DFT results

r2SCAN+rVV10 run on hydroxylated monoclinic HfO2(-111) surface (2.3 terminal OH/nm², 2.3 bridging OH/nm²), surface Hf atom (bonded to 6 O and H; 1.9 Å below the adsorbate-free surface's top heavy atom) beside intact adsorbed SiH3Cl, adsorbed at a surface density of 0.76 × 10¹⁴ per cm² (remark: partly dissociated, with a bond stretched by over 18%; at best metastable, as a reacted form is lower) finished: shortest Hf–O bond length = 2.00 angstrom, longest Hf-O bond distance = 2.24 angstrom, d_Hf-H = 2.16 angstrom